Computed values

1. K3ScCl6 in R-3: evGW0@r2SCAN theoretical widest gap near the Fermi level 8.772 eV, theoretical gap between filled and empty levels 8.772 eV
2. Ca2Nb2O7 in Fd-3m, Cu substituting for Ca, 1 in 8: HSE06 (remark: doubtful) theoretical widest gap near the Fermi level 2.656 eV [experiment: undoped Ca2Nb2O7 (phase not stated): band gap = 4.3 eV (powder)]
3. Cu2GeSeTe2 in Cmc21: HSE06 theoretical widest gap near the Fermi level 0.430 eV, theoretical gap between filled and empty levels 0.430 eV
4. ecandrewsite (ZnTiO₃), vanadium dopant on a zinc site, 7.14% V doping: HSE06 theoretical widest gap near the Fermi level 2.839 eV, theoretical gap between filled and empty levels 1.848 eV, net spin moment of the cell 3 μB, largest spin moment on one atom 2.313 μB [experiment: undoped ZnTiO3 (R-3): band gap = 3.1 eV]